DFT results

- InGa3Se2S2 [#156]: PBE+D3(BJ) stiffness matrix element C13 10.52 GPa, stiffness matrix element C33 38.00 GPa, stiffness matrix element C44 9.36 GPa, Voigt-Reuss-Hill Poisson ratio ν_VRH 0.251
- GaAlP2 [#160], +3.6% biaxial strain in (0001), no Poisson relaxation: DFT-PBEsol mean NN distance 2.391 Å, shortest bond length from Ga to its first coordination sphere 2.390 Å, longest Ga bond length in the first coordination shell 2.430 Å
- Mo4S4SeTe3 [#6], (001) in-plane biaxial strain of -0.5%: DFT (r2SCAN) computed energy band gap 0.90 eV
- In3Al3N2As4 [#156], pressure: 1 GPa: DFT-PBEsol unit-cell parameter a 3.836 Å, unit-cell parameter c 19.38 Å, mass density 5.064 g cm⁻³, mean NN distance 2.277 Å, shortest bond length from Al to its first coordination sphere 1.877 Å, longest Al bond length in the first coordination shell 2.450 Å